hcp Lu (0001)/cubic Mg2Ge (111) was studied in r2SCAN+rVV10, where its smallest cross-interface atomic separation equals 2.90 angstrom and its dipole-induced potential shift at the interface equals 1.05 eV. Within r2SCAN+rVV10, I4/mmm In(110) on Pnma PbBr2(100) is found to have a smallest cross-interface atomic separation of 2.96 angstrom and a dipole-induced potential shift at the interface of -1.04 eV. cubic Fe (110)/tetragonal GeO2 (110), coincidence cell 2 was studied in r2SCAN+rVV10, where its smallest cross-interface atomic separation equals 1.99 angstrom and its dipole-induced potential shift at the interface equals -1.22 eV. Within r2SCAN+rVV10, orthorhombic Pd3Te2 (110)/rhombohedral MoS2 (0001) is found to have a smallest cross-interface atomic separation of 2.44 angstrom and a dipole-induced potential shift at the interface of 0.158 eV.